Simulation summary

Crystal  Space group  Case  Functional  Result
monoclinic Al2 As3 In1  Cc  Cd_In defect  the study of a defect (r²SCAN+rVV10, against HSE06's band edges)  defect's formation energy in mid-gap, under the growth that favours it 0.09 eV; defect's formation energy in mid-gap on its cheapest site, under the growth that favours it 0.09 eV
weberite-type La₃TaO₇  Cmcm  Siᵢ defect  the study of a defect (r²SCAN, against HSE06's band edges)  defect's formation energy in mid-gap, under the growth that favours it -1.83 eV; interstitial's formation energy in mid-gap, from its element -2.70 eV